Simulation summary

transition-state theory on r²SCAN+rVV10 (no better than guessing on published processes) predicts that the initial uptake of MoOCl4 after the inhibitor butanethiol (100 Pa; a layer with a one-molecule gap in each cell wherever it stays) on bare TiN(100) versus amorphous SiO2 with 4.1 OH per nm² (precursor at 10 Pa) (remark: this method missed its lab check on sticking probabilities; first steps on ideal surfaces, not a film's selectivity; one patch of a glass that a learned potential made; the limits are for a further step that takes 1 s or no time; the slab has a lower form; this approach missed its lab check on selectivity; uptake on TiN(100) is rough) has a log₁₀ of uptake rate on TiN(100) over SiO2 (lower limit, 400 °C) of -1.9, a log₁₀ of uptake rate on TiN(100) over SiO2 (lower limit, 550 °C) of -4.0, an upper bound on log10(r_TiN(100)/r_SiO2) at 400 °C of 1.8 and an upper bound on log10(r_TiN(100)/r_SiO2) at 550 °C of 2.2.